Ca3SbBO3 in P6_3/mmc, #194 was studied in r2SCAN shifted to the HSE06 gap, where its long-wavelength refractive index equals 2.25, its high-frequency relative permittivity equals 5.06, its n(589 nm) equals 2.43, its birefringence Δn at long wavelengths equals 0.060, its birefringence value (Δn) at λ = 589 nm equals 0.107 and its V_d equals 8.2.
RbPuCl6 in P-31c was studied in r2SCAN+rVV10 shifted to the HSE06 gap, where its long-wavelength refractive index equals 1.86, its high-frequency relative permittivity equals 3.45, its n(589 nm) equals 1.97, its birefringence Δn at long wavelengths equals 0.020, its birefringence value (Δn) at λ = 589 nm equals 0.028 and its direct absorption onset at α = 1 μm⁻¹ equals 2.70 eV.
CsKU2O7 in P4/mmm, #123 was studied in r2SCAN shifted to the HSE06 gap, where its long-wavelength refractive index equals 1.99, its high-frequency relative permittivity equals 3.97, its n(589 nm) equals 2.05, its birefringence Δn at long wavelengths equals 0.007, its birefringence value (Δn) at λ = 589 nm equals 0.025 and its V_d equals 22.
BaFe2Nb2O9 in Fmm2, #42 was studied in r2SCAN+U shifted to the HSE06 gap, where its long-wavelength refractive index equals 2.16, its high-frequency relative permittivity equals 4.68, its n(589 nm) equals 2.27, its birefringence Δn at long wavelengths equals 0.073, its birefringence value (Δn) at λ = 589 nm equals 0.107 and its direct absorption onset at α = 1 μm⁻¹ equals 3.14 eV.
Within r2SCAN shifted to the HSE06 gap, Sr4MgFe2O6S2 in P-4m2, #115 is found to have a long-wavelength refractive index of 2.04, a high-frequency relative permittivity of 4.15, a n(589 nm) of 2.11, a birefringence Δn at long wavelengths of 0.085, a birefringence value (Δn) at λ = 589 nm of 0.116 and a V_d of 19.
Ca2NiMnCm2O8 in Cm, #8 was studied in r2SCAN+U shifted to the HSE06 gap, where its long-wavelength refractive index equals 2.26, its high-frequency relative permittivity equals 5.11, its n(589 nm) equals 2.39, its birefringence Δn at long wavelengths equals 0.059, its birefringence value (Δn) at λ = 589 nm equals 0.114 and its V_d equals 9.8.
Within r2SCAN+rVV10 shifted to the HSE06 gap, TlAg3HfS4 in P-43m, #215 is found to have a long-wavelength refractive index of 2.34, a high-frequency relative permittivity of 5.47, a n(589 nm) of 2.47, a V_d of 14, a direct absorption onset at α = 1 μm⁻¹ of 3.58 eV and a calculated absorption onset relative to the band gap of 0.62 eV.
C12H28Cl2CuN4O10 in P-1 was studied in r2SCAN+rVV10 shifted to the HSE06 gap, where its long-wavelength refractive index equals 1.62, its high-frequency relative permittivity equals 2.63, its n(589 nm) equals 1.64, its birefringence Δn at long wavelengths equals 0.030, its birefringence value (Δn) at λ = 589 nm equals 0.035 and its V_d equals 62.
Within r2SCAN shifted to the HSE06 gap, Na2CdO2 in P2_1/c, #14 is found to have a long-wavelength refractive index of 1.87, a high-frequency relative permittivity of 3.51, a n(589 nm) of 2.03, a birefringence Δn at long wavelengths of 0.119, a birefringence value (Δn) at λ = 589 nm of 0.120 and a direct absorption onset at α = 1 μm⁻¹ of 2.33 eV.
RbCuMgCl6 in C2, #5 was studied in r2SCAN+rVV10 shifted to the HSE06 gap, where its long-wavelength refractive index equals 2.14, its high-frequency relative permittivity equals 4.56, its birefringence Δn at long wavelengths equals 0.827, its birefringence value (Δn) at λ = 589 nm equals 0.281, its direct absorption onset at α = 1 μm⁻¹ equals 1.53 eV and its calculated absorption onset relative to the band gap equals 0.16 eV.
ordered InAs0.25P0.75 in Amm2, #38 was studied in r2SCAN+rVV10 shifted to the HSE06 gap, where its long-wavelength refractive index equals 3.11, its high-frequency relative permittivity equals 9.68, its n(589 nm) equals 3.50, its birefringence Δn at long wavelengths equals 0.002, its birefringence value (Δn) at λ = 589 nm equals 0.010 and its direct absorption onset at α = 1 μm⁻¹ equals 1.17 eV.
CsCdPuSe3 in Cmcm, #63 was studied in r2SCAN+rVV10 shifted to the HSE06 gap, where its long-wavelength refractive index equals 2.22, its high-frequency relative permittivity equals 4.91, its n(589 nm) equals 2.33, its birefringence Δn at long wavelengths equals 0.149, its birefringence value (Δn) at λ = 589 nm equals 0.218 and its direct absorption onset at α = 1 μm⁻¹ equals 2.73 eV.
Within r2SCAN shifted to the HSE06 gap + SOC, AcOI in P4/nmm is found to have a long-wavelength refractive index of 2.08, a high-frequency relative permittivity of 4.34, a n(589 nm) of 2.14, a birefringence Δn at long wavelengths of 0.055, a birefringence value (Δn) at λ = 589 nm of 0.060 and a V_d of 28.
CeAc(BO3)2 in C2/c was studied in r2SCAN+U shifted to the HSE06 gap, where its long-wavelength refractive index equals 1.75, its high-frequency relative permittivity equals 3.06, its n(589 nm) equals 1.76, its birefringence Δn at long wavelengths equals 0.063, its birefringence value (Δn) at λ = 589 nm equals 0.066 and its V_d equals 69.
C21H15N3O in P-1 was studied in r2SCAN+rVV10 shifted to the HSE06 gap, where its long-wavelength refractive index equals 1.94, its high-frequency relative permittivity equals 3.77, its n(589 nm) equals 2.06, its birefringence Δn at long wavelengths equals 0.591, its birefringence value (Δn) at λ = 589 nm equals 0.773 and its V_d equals 8.5.
Within r2SCAN+rVV10 shifted to the HSE06 gap, YBr in R-3m, #166 is found to have a long-wavelength refractive index of 3.11, a high-frequency relative permittivity of 9.64, a n(589 nm) of 3.81, a birefringence Δn at long wavelengths of 0.389, a birefringence value (Δn) at λ = 589 nm of 1.542 and a direct absorption onset at α = 1 μm⁻¹ of 1.20 eV.
Sc2TiO5 in Cmc2_1, #36 was studied in r2SCAN shifted to the HSE06 gap, where its long-wavelength refractive index equals 2.01, its high-frequency relative permittivity equals 4.06, its n(589 nm) equals 2.06, its birefringence Δn at long wavelengths equals 0.044, its birefringence value (Δn) at λ = 589 nm equals 0.046 and its V_d equals 31.
Within r2SCAN shifted to the HSE06 gap, KSr4Sb3O12 in Im-3m is found to have a long-wavelength refractive index of 1.87, a high-frequency relative permittivity of 3.52, a n(589 nm) of 1.91, a V_d of 40, a direct absorption onset at α = 1 μm⁻¹ of 5.03 eV and a calculated absorption onset relative to the band gap of 0.84 eV.
Experimentally, AgBr (Fm-3m) has a refractive index of 2.2 (mid-IR optics) and an electronic permittivity of 4.62 (298 K). Within r2SCAN shifted to the HSE06 gap, rock-salt AgBr is found to have a long-wavelength refractive index of 2.24, a high-frequency relative permittivity of 5.01, a n(589 nm) of 2.34, a direct absorption onset at α = 1 μm⁻¹ of 3.77 eV, a calculated absorption onset relative to the band gap of 1.74 eV and a direct absorption onset at α = 10 μm⁻¹ of 3.88 eV.
PtTe2S6 in C2/m, #12 was studied in r2SCAN+rVV10 shifted to the HSE06 gap, where its long-wavelength refractive index equals 3.42, its high-frequency relative permittivity equals 11.7, its n(589 nm) equals 4.03, its birefringence Δn at long wavelengths equals 0.664, its birefringence value (Δn) at λ = 589 nm equals 1.083 and its direct absorption onset at α = 1 μm⁻¹ equals 1.40 eV.
BiAuOTe in P4/nmm, #129 was studied in r2SCAN shifted to the HSE06 gap + SOC, where its long-wavelength refractive index equals 4.75, its high-frequency relative permittivity equals 22.6, its n(589 nm) equals 4.06, its birefringence Δn at long wavelengths equals 0.299, its birefringence value (Δn) at λ = 589 nm equals 0.690 and its direct absorption onset at α = 1 μm⁻¹ equals 0.58 eV.
Pb3CdF8 in Pm-3m was studied in r2SCAN shifted to the HSE06 gap, where its long-wavelength refractive index equals 1.77, its high-frequency relative permittivity equals 3.14, its n(589 nm) equals 1.80, its V_d equals 37, its direct absorption onset at α = 1 μm⁻¹ equals 5.66 eV and its calculated absorption onset relative to the band gap equals 0.02 eV.
Within r2SCAN shifted to the HSE06 gap, KLa2OsO6 in P2_1/c, #14 is found to have a long-wavelength refractive index of 2.10, a high-frequency relative permittivity of 4.40, a n(589 nm) of 2.17, a birefringence Δn at long wavelengths of 0.073, a birefringence value (Δn) at λ = 589 nm of 0.097 and a V_d of 16.
C8H12O2 in P21/c was studied in r2SCAN+rVV10 shifted to the HSE06 gap, where its long-wavelength refractive index equals 1.63, its high-frequency relative permittivity equals 2.64, its n(589 nm) equals 1.64, its birefringence Δn at long wavelengths equals 0.026, its birefringence value (Δn) at λ = 589 nm equals 0.027 and its V_d equals 76.